Q: What does r2SCAN+SOC give for a substitutional La impurity at the Sc site in Sc<sub>2</sub>Pd<sub>5</sub>Al intermetallic (Pbam, no. 55) (1 out of 8) (remark: doubtful: it includes the strain energy of another functional's geometry)?
A: The energy of substitution is 1.15 eV.

Q: What does DFT (r2SCAN) give for a substitutional P impurity at the In site in chalcopyrite AgInTe<sub>2</sub> (1 out of 8)?
A: The energy of substitution is 2.68 eV.

Q: What does r2SCAN+SOC give for a substitutional Ga impurity at the Al site (site 1 of 3) in TiAl<sub>5</sub> intermetallic (C2/m, no. 12) (1 out of 30) (remark: doubtful: it includes the strain energy of another functional's geometry)?
A: The energy of substitution is 0.16 eV.

Q: What does DFT (r2SCAN) give for Al substituting for Ga (site 1 of 3) in Ca4MgGa3 (P4/mmm) (1 in 12)?
A: The energy of substitution is 0.56 eV.

Task: estimate the MACE-MPA-0+D3(BJ) (machine-learned potential) result for a substitutional Tl impurity at the Pb site in a sheet of PbZnSeTe (1 out of 9).
Answer: energy of substitution -0.07 eV

Q: What does DFT-PBEsol give for a substitutional As impurity at the Sb site (site 1 of 3) in In<sub>2</sub>Al<sub>2</sub>PSb<sub>3</sub> (P1, no. 1) (1 out of 12)?
A: The energy of substitution is -0.31 eV.

Q: What does PET-OMat-S+D3(BJ) (machine-learned potential) give for In substituting for Ga (next to 4 As) in Ga3Al3P4As2 (P-4m2) (1 in 12)?
A: The energy of substitution is 0.49 eV.

Q: What does DFT-PBEsol give for a substitutional Si impurity at the Ge site in platinum palladium germanide Pt<sub>2</sub>PdGe (Fmmm, no. 69) (1 out of 8)?
A: The energy of substitution is -0.63 eV.